Computed values

D022 VNi3; r2SCAN+SOC; density of electronic states g(E) within roughly 0.2 eV on either side of the Fermi level 0.610 states/eV per atom
CrMoSi4C6 in P3m1; PET-OMat-S (machine-learned potential); lowest zone-centre optic mode frequency (negative when imaginary) 82.69 cm⁻¹
BaO in P63/mmc; HSE06+BSE; refractive index n at 589 nm with electron-hole interaction 2.053 [expt.: BaO (Fm-3m): refractive index = 1.98 (at 589 nm, made by fusion)]
BaIrGe3 in Fmm2; TPSS; density of electronic states g(E) within roughly 0.4 eV on either side of the Fermi level 0.399 states/eV per atom
2H delafossite CuAlO2; DD-RSH-CAM; computed E_gap 4.31 eV
Sr2PbO4 in Cmce; SevenNet-0 (machine-learned potential); highest phonon frequency at q = 0 for the cell used in the calculation 587.2 cm⁻¹
AuSn2Sb in R-3m, +1% biaxial strain in the (0001) plane; SCAN+rVV10; density of electronic states g(E) within roughly 0.2 eV on either side of the Fermi level 0.474 states/eV per atom; average Fermi velocity 9.369 10⁵ m/s; total energy per atom referenced to zero strain 1.185 meV atom⁻¹; average in-plane stress (σxx + σyy)/2 (tensile > 0) 0.535 GPa
Si2C3 in C2/m; mBJ; computed smallest direct gap 2.224 eV